BaSrZnP2(1 0 0) slab (space group Cmc21), film 8.5 angstroms in thickness by GGA-PBEsol => surface energy 0.86 J/m2
K2AgCoH6 (space group P-3m1), (11-20) surface, 8.4 Å film by r²SCAN+rVV10 => surface energy 0.47 J/m2
BaGaAlTe4(1 0 0) slab (space group P4/nbm), film 16.8 angstroms in thickness by PET-OMat-S (machine-learned potential) => surface energy 0.15 J/m2
Sr2Sc2Bi2S (space group I4/mmm), (100) surface, 4.9 Å film by r²SCAN => surface energy 0.63 J/m2
Ca3Cu2Al7(1 0 0) slab (space group C2/m), film 13.5 angstroms in thickness by HSE (remark: doubtful: it includes the strain energy of another functional's geometry) => surface energy 1.03 J/m2
InAlP2(1 1 0) slab (space group I-42d), film 8.0 angstroms in thickness by WC (remark: doubtful: it includes the strain energy of another functional's geometry) => surface energy 0.86 J/m2
LaCN2F(1 0 0) slab (space group Cmcm), film 5.8 angstroms in thickness by DFT-LDA (remark: doubtful: it includes the strain energy of another functional's geometry) => surface energy 1.00 J/m2
BaPdZnSb2(1 1 0) slab (space group P4/nmm), film 9.5 angstroms in thickness by vdW-DF2 (remark: doubtful: it includes the strain energy of another functional's geometry) => surface energy 0.48 J/m2
La3Ni3Ge2(0 0 1) slab (space group Cmcm), film 7.9 angstroms in thickness by HSE (remark: doubtful: it includes the strain energy of another functional's geometry) => surface energy 1.07 J/m2
Sc3CoIn2(1 1 0) slab (space group P4/mmm), film 4.5 angstroms in thickness by MACE-MPA-0 (machine-learned potential) => surface energy 0.99 J/m2
Ca8Mg2Rh(0 0 1) slab (space group C2/m), film 13.4 angstroms in thickness by PET-MAD-S 1.6 (machine-learned potential) => surface energy 0.53 J/m2
GeSi6C(11-20) slab (space group R3m), film 5.5 angstroms in thickness by r²SCAN => surface energy 1.27 J/m2
Ti3Al7 (space group C2/m), (110) surface, 3.7 Å film by r²SCAN+rVV10 (remark: doubtful: it includes the strain energy of another functional's geometry) => surface energy 2.02 J/m2
Sn2Ge3SeTe4(1 0 0) slab (space group Imm2), film 8.4 angstroms in thickness by r²SCAN (remark: doubtful: it includes the strain energy of another functional's geometry) => surface energy 0.15 J/m2
Zr2Pd4ZnAl(10-10) slab (space group P-3m1), film 3.7 angstroms in thickness by DFT-LDA (remark: doubtful: it includes the strain energy of another functional's geometry) => surface energy 2.43 J/m2
AuAgCu2(1 1 0) slab (space group Pmmm), film 6.6 angstroms in thickness by GGA-PBEsol => surface energy 1.24 J/m2
alpha-ZrSi (space group Pnma), (110) surface, 6.6 Å film by DFT-LDA (remark: doubtful: it includes the strain energy of another functional's geometry) => surface energy 2.15 J/m2
PdNiIn3 (space group P-3m1), (10-10) surface, 3.8 Å film by PET-OMat-S (machine-learned potential) => surface energy 0.99 J/m2
ScPtNiSn(1 1 0) slab (space group F-43m), film 6.8 angstroms in thickness by r²SCAN => surface energy 1.18 J/m2
Ti4NbN4 (space group I4/m), (100) surface, 10.0 Å film by r²SCAN+rVV10 => surface energy 2.73 J/m2
Cs2Li3I5(0 1 0) slab (space group C2/m), film 4.7 angstroms in thickness by r²SCAN => surface energy 0.12 J/m2
Rh2Cu2Zn3 (space group R-3m), (0001) surface, 12.0 Å film by HSE (remark: doubtful: it includes the strain energy of another functional's geometry) => surface energy 1.34 J/m2
Ru2Co2CuAl5(1 1 0) slab (space group P4/mmm), film 4.2 angstroms in thickness by r²SCAN (remark: doubtful: the cells may be in different spin or electronic states, so their differences needn't come from the stated change) => surface energy 2.11 J/m2
BaMgGe (space group P213), (110) surface, 15.3 Å film by r²SCAN => surface energy 0.62 J/m2